DFT results

Crystal; Space group; Case; Theory; Remark; Effective mass of electrons [mₑ]
PbFCl; -; two-dimensional crystal; DFT (PBEsol); -; 0.54
C₉H₃I₂NO₂S; C2/c; -; rVV10; doubtful; 3.60
C8H7ClO2Ru; P-1; +2% biaxial strain in the (001) plane; r2SCAN meta-GGA; -; 3.14
magnesium cyanamide; R-3m; [0001] axis strained by -3%, remaining dimensions unchanged; rev-vdW-DF2; -; 0.97
C₈H₈N₂Se₂; C2/c; 3 GPa; r2SCAN+D3(BJ); -; 0.90
Al₃Ga₂Sc₃P₈; Cmm2; (001) plane strained biaxially by -1.6%; TPSS; -; 0.36
AlLiCs₂H₆; Fm-3m; -; LAK; -; 0.47
La₂STeH₂; P-3m1; under uniaxial strain of +3% in the [1-100] direction; r2SCAN meta-GGA; -; 0.40
scheelite lutetium niobate; I4₁/a; (001) plane strained biaxially by +2.4%; DFT (PBEsol); -; 2.04
InSc₅N₆; P2/m; -; TPSS; -; 0.28
HgPbCs₂Cl₆; Fm-3m; under uniaxial strain of -1.2% in the [111] direction; DFT (PBEsol); doubtful; 0.27
InAlPAs; Pmm2; at 3 GPa; GLLB-SC; -; 0.31
Zn₂SnPbTe₄; P3m1; -; DFT (PBEsol); doubtful: the gap is so narrow that the bands may be inverted; 0.47
TlScSe₂O₈; P-3m1; -; DFT (PBEsol); -; 0.62
Zn₄HgCdO₆; P3m1; -; HSE06 hybrid DFT; -; 0.19
InCd₂LiSe₄; I-42m; (001) plane strained biaxially by -3%; vdW-DF; -; 0.14
zinc tungstate; P2/c; (010) plane strained biaxially by +2%; r2SCAN meta-GGA; -; 1.81
C₅H₉NO₆S; P-1; under uniaxial strain of -1.5% in the [001] direction; rVV10; doubtful; 3.92
In₃KI₄; Cmmm; -; r2SCAN-L; doubtful; 0.33
BaCaBiBr; R-3m; -3% uniaxial strain along [1-100]; r2SCAN meta-GGA; doubtful; 0.68
fcc xenon; Fm-3m; -; DFT-LDA; -; 0.33
C18H14O2Se2; P-1; -1.5% biaxial strain in the (010) plane; r2SCAN+D3(BJ); doubtful; 1.04
Sc₂Sr₂BaO₆; I4/mmm; -; DFT (PBEsol); -; 1.07
C6H3I3; P212121; at 1.5 GPa; rVV10; doubtful; 1.81